| crystal | symmetry | theory | shear modulus [GPa] | Young's modulus [GPa] |
|---|---|---|---|---|
| CuIn31P31At | Cm, no. 8 | r²SCAN+rVV10 | 32 | 83 |